DFT results

At the r2SCAN with a full core hole level, an O atom (neighbours Ga at 2.07 Å (which has 5 O), In at 2.09 Å (5 O), In at 2.13 Å (6 O), Zn at 2.27 Å (5 O)) in amorphous InGaZnO4 (defect-free, quenched sample 7, rearranged to a lower form, 1 eV broadening, energy scale calibrated to ZnO's measured peak) (remark: not checked against measurements; a learned potential made the glass) shows an O K-edge XAS peak cross-section (1st of 2 peaks) of 0.76 Mb and a σ_peak (O K-edge, 2nd of 2 peaks) of 0.86 Mb.